DFT results

Formula; Space group; Method; Remark; Mean atomic volume [Å^3/atom]
Hf2MoO6; C2/m; DFT (PBEsol); -; 11
As4Fe4PSb3; Cm; DFT (PBEsol); -; 16
Ag5IrNi6; Immm; DFT (r2SCAN); doubtful; 14
BaLaSr4; Amm2; SevenNet-l3i5 (machine-learned potential); -; 52